Si-Si bond cleavage in Si(SiH3)(OH)2-SiH3 (a cluster model of silicon) by HF in aqueous solution (plus 3 explicit H2O, etchant conc. 1 M, proceeding associatively) was studied in r²SCAN-D4/SMD//B3LYP-D4 (remark: this method missed its lab check), where its Gibbs energy change ΔG for forming the prereaction complex from the separated reactants at 25 °C equals 14.6 kJ/mol, its G_rel of the 1st TS (Si–F formation with 2-fold H transfer, 25 °C, separated reactants as reference) equals 48.1 kJ/mol, its Gibbs free energy of the intermediate (adduct) relative to the separated reactants at 25 °C equals 33.2 kJ/mol, its second transition-state free energy at 25 °C for silicon–silicon bond cleavage with 2 hydrogen transfers, referenced to infinitely separated reactants equals 69.5 kJ/mol and its relative free energy of the product complex (PC) at 25 °C, with the sum of the isolated reactants set to zero equals -107.7 kJ/mol.